First-principles data

Calculations on Au_6 on fully CH3-terminated Si(111) (one CH3 on each top Si atom) (best structure from the search, no reaction with the substrate) with rev-vdW-DF2 (remark: the same calculation in r2SCAN+rVV10 missed its lab check) yield a per-atom energy with the bulk metal as zero of 1.28 eV, a binding energy per atom relative to free atoms (positive = bound) of 2.09 eV, a fragmentation energy into adsorbed clusters of 4 and 2 atoms of 2.31 eV and a fragmentation energy into adsorbed clusters of 3 and 3 atoms of 3.22 eV.
With r2SCAN+rVV10, we obtain for Ru2 on S-deficient monolayer MoS2 (freestanding, one S vacancy per 16 top S sites) (best structure from the search, no reaction with the substrate) (remark: this method missed its lab check) a per-atom energy with the bulk metal as zero of 2.37 eV and a binding energy per atom relative to free atoms (positive = bound) of 4.30 eV.
Calculations on a 4-atom Rh cluster on bare monoclinic HfO2(-111) (lowest form found, unreacted with the surface) with r2SCAN+rVV10 (remark: this method missed its lab check) yield a per-atom energy with the bulk metal as zero of 2.06 eV, a binding energy per atom relative to free atoms (positive = bound) of 3.73 eV and a fragmentation energy into adsorbed clusters of 2 and 2 atoms of 1.53 eV.
With PBEsol, we obtain for a 4-atom Mo cluster on bare TiN(111), ending in Ti (lowest form found, unreacted with the surface) (remark: the same calculation in r2SCAN+rVV10 missed its lab check; includes a change of the slab's own moment; the slab's magnetism may be an artefact) a per-atom energy with the bulk metal as zero of 1.05 eV, a binding energy per atom relative to free atoms (positive = bound) of 6.07 eV and a fragmentation energy into adsorbed clusters of 2 and 2 atoms of 0.86 eV.